Computed values

At the r2SCAN+rVV10 with HSE06 band edges level, a R$\bar{3}$m CdCN$_2$(01$\bar{1}$2)/I$\bar{4}$ Cu$_2$ZnSnS$_4$(100) junction shows a VBM of CdCN$_2$ relative to Cu$_2$ZnSnS$_4$ of -0.97 eV and a CBM of CdCN$_2$ relative to Cu$_2$ZnSnS$_4$ of 1.30 eV.

According to r2SCAN+rVV10 with dielectric-dependent hybrid r2SCAN band edges, I-42d CuInSe2(101) on I-42d CdSnP2(101), fit 2 (remark: this method missed its lab check) has a VBM of CuInSe$_2$ relative to CdSnP$_2$ of -0.25 eV and a CBM of CuInSe$_2$ relative to CdSnP$_2$ of -0.77 eV.

At the r2SCAN+rVV10 with HSE06 band edges level, a Fd$\bar{3}$m Ge(110)/P31c Si$_3$N$_4$(10$\bar{1}$0) junction shows a VBM of Ge relative to Si$_3$N$_4$ of 2.00 eV and a CBM of Ge relative to Si$_3$N$_4$ of -3.47 eV.

According to r2SCAN+rVV10 with dielectric-dependent hybrid r2SCAN band edges, a F$\bar{4}$3m ZnTe(110)/I$\bar{4}$2d CdSnP$_2$(110) junction, coincidence cell 2 (remark: not checked against measurements) has a VBM of ZnTe relative to CdSnP$_2$ of 0.13 eV and a CBM of ZnTe relative to CdSnP$_2$ of 1.14 eV.

At the r2SCAN+rVV10 with HSE06 band edges level, the orthorhombic Ag₂BaSnSe₄(010)/rhombohedral InSe(0001) heterojunction shows a VBM of Ag$_2$BaSnSe$_4$ relative to InSe of 0.63 eV and a CBM of Ag$_2$BaSnSe$_4$ relative to InSe of 0.38 eV.

According to r2SCAN+rVV10 with HSE06 band edges, a P$\bar{3}$m1 SrMg$_2$N$_2$(0001)/P$\bar{3}$m1 SrZn$_2$P$_2$(0001) junction has a VBM of SrMg$_2$N$_2$ relative to SrZn$_2$P$_2$ of -0.46 eV and a CBM of SrMg$_2$N$_2$ relative to SrZn$_2$P$_2$ of 1.04 eV.

At the hybrid DFT (HSE06) level, a F$\bar{4}$3m CdTe(110)/P$\bar{4}$m2 CdZnTe$_2$(112) [zincblende (110)] junction, coincidence cell 2 (remark: not checked against measurements) shows a VBM of CdTe relative to CdZnTe$_2$ of -0.07 eV and a CBM of CdTe relative to CdZnTe$_2$ of -0.31 eV.

At the r2SCAN+rVV10 with HSE06 band edges level, Fm-3m MgSe(100) on P63/mmc WS2(0001) shows a VBM of MgSe relative to WS$_2$ of -0.19 eV and a CBM of MgSe relative to WS$_2$ of 0.84 eV.

At the hybrid DFT (HSE06) level, an I$\bar{4}$2d ZnGeAs$_2$(101)/I$\bar{4}$2d MgSiAs$_2$(101) junction, coincidence cell 2 (remark: not checked against measurements) shows a VBM of ZnGeAs$_2$ relative to MgSiAs$_2$ of 0.62 eV and a CBM of ZnGeAs$_2$ relative to MgSiAs$_2$ of -0.08 eV.

At the r2SCAN+rVV10 with HSE06 band edges level, Pna21 MgSiN2(010) on R-3c GaF3(01-12) shows a VBM of MgSiN$_2$ relative to GaF$_3$ of 4.33 eV and a CBM of MgSiN$_2$ relative to GaF$_3$ of 2.15 eV.

At the r2SCAN+rVV10 with HSE06 band edges level, an I$\bar{4}$2d ZnSnAs$_2$(100)/F$\bar{4}$3m CdSe(100) junction, coincidence cell 3 (remark: not checked against measurements) shows a VBM of ZnSnAs$_2$ relative to CdSe of 0.62 eV and a CBM of ZnSnAs$_2$ relative to CdSe of -0.13 eV.

At the r2SCAN+rVV10 with HSE06 band edges level, Fm-3m CrN(100) on P42/mnm TiO2(100) shows a VBM of CrN relative to TiO$_2$ of 2.00 eV and a CBM of CrN relative to TiO$_2$ of 0.25 eV.

According to r2SCAN+rVV10 with HSE06 band edges, a F$\bar{4}$3m BeTe(110)/I4/mmm Bi$_2$O$_2$Te(103) junction has a VBM of BeTe relative to Bi$_2$O$_2$Te of 0.13 eV.

According to r2SCAN+rVV10 with HSE06 band edges, a P6$_3$/mmc Sc$_2$O$_2$S(0001)/P$\bar{4}$m2 CdZnTe$_2$(112) [zincblende (110)] junction has a VBM of Sc$_2$O$_2$S relative to CdZnTe$_2$ of -1.13 eV and a CBM of Sc$_2$O$_2$S relative to CdZnTe$_2$ of 0.59 eV.

According to r2SCAN+rVV10 with HSE06 band edges, a Pnma SrTa$_2$O$_6$(100)/Pnma GdScO$_3$(100) junction (remark: 4f levels left out) has a VBM of SrTa$_2$O$_6$ relative to GdScO$_3$ of -0.46 eV and a CBM of SrTa$_2$O$_6$ relative to GdScO$_3$ of -1.94 eV.

At the r2SCAN+rVV10 with HSE06 band edges level, a R$\bar{3}$c Ba$_3$W$_2$O$_9$(11$\bar{2}$0)/Fm$\bar{3}$m SrS(100) junction shows a VBM of Ba$_3$W$_2$O$_9$ relative to SrS of -1.51 eV and a CBM of Ba$_3$W$_2$O$_9$ relative to SrS of -0.01 eV.